compound & space group & system & theory & remark & computed band-gap energy [eV] & lab value \\
\hline
delafossite silver indium oxide & - & +1.6% equibiaxial strain in (11-20) & HSE06 & - & 1.5 & unstrained AgInO2 (R-3m): band gap 2.0 eV \\
Ag$_3$PdNi & P2/m & at 4 GPa & HSE12 & doubtful: the cell isn't fully relaxed & 0.0 & - \\
Cu2In2S3O & Cm & - & HSE06 & - & 1.3 & - \\
Cd5S3Se2 & I-4m2 & - & r2SCAN & - & 1.3 & - \\
Mg2OS & Pmmn & at 6 GPa & PBEsol & - & 3.1 & - \\
RaTiO3 & Pm-3m & - & PBE0 & - & 3.8 & - \\
Fr$_2$BaSrF$_6$ & Fm-3m & - & HISS & - & 8.4 & - \\
Nb4VN5 & Amm2 & - & HSE06 & - & 0.0 & - \\
ScAl$_5$N$_6$ & P-4m2 & (110)-plane biaxial strain: +1.6%, cell clamped out of plane & DD-RSH-CAM & - & 4.6 & - \\
ordered Ga$_{0.2}$Al$_{0.8}$N & I4/m & - & HSE06 & - & 4.8 & - \\
Li$_4$HF$_3$ & Pm-3m & applied [110]–[001] shear of +1.5% & DD-r²SCANH & - & 11.5 & - \\
V$_2$Au & C2/m & - & HSE06 & - & 0.0 & - \\
BeAt$_2$ & C2/c & - & HSE06+D3 & - & 4.2 & - \\
NbSn$_3$S$_8$ & P-3m1 & at 2 GPa & mBEEF & - & 0.0 & - \\
Ba$_3$P$_2$O$_2$Se$_6$ & P-3m1 & - & r²SCAN+rVV10 & - & 1.3 & - \\
YTiB4 & Immm & - & HSE06 & - & 0.0 & - \\
RbZnP & P-6m2 & - & MS1 & - & 1.1 & - \\
Bi$_3$AsSe$_6$ & R3m & +2% equibiaxial strain in (0001) & r²SCAN+D4 & - & 0.2 & - \\
zinc-blende ZnS & F-43m & -2% equibiaxial strain in (111) & PBEsol & - & 2.1 & unstrained ZnS (sphalerite, F-43m): band gap 3.54 eV (298 K) \\
CaAlGa$_3$O$_7$ & P1 & +1% [010] uniaxial strain & PBEsol & - & 3.0 & - \\
Be4CdTe5 & I-4m2 & +1.6% uniaxial strain along [001], other dimensions held & HSE06 & doubtful: the k-points may have missed a band edge, or a crossing of bands & 2.6 & - \\
zinc selenide (ZnSe) & R3m & -2% equibiaxial strain in (0001) & LC-ωPBE & - & 7.3 & unstrained ZnSe (phase not stated): band gap 2.82 eV (direct, low temperature) \\
ScCu3Ga2O6 & P-3m1 & - & GW (G0W0 from PBEsol) & - & 2.2 & - \\
NaCuC2 & P4/mmm & -1% biaxial strain in the (110) plane & r²SCANh & - & 1.7 & - \\
Pb3Zn2STe4 & Cm & - & B1WC & - & 1.4 & - \\
ZnSiN2 & I-42d & +2.4% biaxial strain in the (001) plane, other dimensions held & HSE06 & - & 4.4 & - \\
ordered Mg$_{0.5}$Zn$_{0.5}$O & Cmmm & at 1.5 GPa & LDA & - & 2.1 & Mg0.5Zn0.5O (alloy): band gap 4.5 eV (film) \\
VCr$_3$B$_2$ & Fmm2 & -0.8% [001] uniaxial strain & HSE06 & - & 0.0 & - \\
Ca$_2$ScNbO$_6$ & Fm-3m & - & HISS & - & 5.1 & - \\
FePb$_2$ & Fmmm & - & HSE06 & - & 0.0 & - \\
W$_2$Al & P-3m1 & - & r2SCAN & - & 0.0 & - \\
SrCaLa4In2N2 & I4/mmm & +2.4% uniaxial strain along [110] & r2SCAN & - & 0.0 & - \\